First-principles data

| Crystal | Case | Functional | Remark | Calculated average energy of the lowest in-gap majority-spin Re d state, referenced to the valence band maximum [eV] | Calculated bottom of the lowest majority-spin Re d level in the gap (above the valence band edge) [eV] | Calculated upper edge of the lowest majority-spin Re d gap state, relative to the VBM [eV] | Filling of the lowest spin-majority Re d state in the bandgap [%] | Share on Re of the lowest majority-spin Re d level in the gap [%] |
|---|---|---|---|---|---|---|---|---|
| Re-doped ZnO (P63mc, 2.78% of Zn sites substituted, 1.2×10²¹ cm⁻³) | neutral-dopant supercell, cell held at the pristine r2SCAN lattice, point symmetry 1 at the site, spin-orbit coupling omitted | HSE06 on r2SCAN geometries | not checked against measurements; another form is close in energy, and other methods may prefer it | 0.48 | 0.46 | 0.51 | 100 | 66 |